Calculated properties

Task: estimate the r2SCAN meta-GGA result for the (101̄1) surface plane of trigonal AlMo₂ [#164] (11.0 Å film).
Answer: density of electronic states g(E) within roughly 0.2 eV on either side of the Fermi level 0.535 states/eV per atom

Task: estimate the HSE06 hybrid DFT result for Ru2Ir2CuAl3 [R-3m].
Answer: density of electronic states g(E) within roughly 0.2 eV on either side of the Fermi level 0.443 states/eV per atom

Task: estimate the WC result for tetragonal Al₂NiRu₂ [#107].
Answer: density of electronic states g(E) within roughly 0.2 eV on either side of the Fermi level 1.102 states/eV per atom

Task: estimate the DFT-LDA result for the (112̄0) surface plane of rhombohedral Bi₂AsS [#166] (8.0 Å film).
Answer: density of electronic states g(E) within roughly 0.2 eV on either side of the Fermi level 0.406 states/eV per atom

Q: What does GGA-PBEsol give for the (111) surface plane of cubic GaSc₃ [#221] (10.0 Å film)?
A: The density of electronic states g(E) within roughly 0.2 eV on either side of the Fermi level is 1.597 states/eV per atom.

Task: estimate the DFT-LDA result for the (0001) surface of hcp Co [P63/mmc] (6.0 Å film).
Answer: density of electronic states g(E) within roughly 0.2 eV on either side of the Fermi level 1.191 states/eV per atom, DOS spin polarization near E_F -69.03 %, highest spin moment of any atom 1.658 μB, MAE (positive for easy axis) 0.201 meV per atom, magnetocrystalline anisotropy constant times film thickness, K·t (positive for an easy axis) 1.889 mJ/m² and μ_orb of the most magnetic element 0.073 μB

Q: What does GGA-PBEsol give for the (112̄0) surface plane of rhombohedral CoRh₂Ru [#166] (6.6 Å film)?
A: The density of electronic states g(E) within roughly 0.2 eV on either side of the Fermi level is 1.448 states/eV per atom, the DOS spin polarization near E_F is -10.56 % and the highest spin moment of any atom is 1.898 μB.

Q: What does GGA-PBEsol give for the (101) surface plane of tetragonal triuranium silicide [#140] (4.8 Å film)?
A: The density of electronic states g(E) within roughly 0.2 eV on either side of the Fermi level is 2.774 states/eV per atom.